Computed values

Calculations on tetragonal ThPt12 (110) (#139) with r2SCAN yield a γ_surf of 1.40 J/m^2.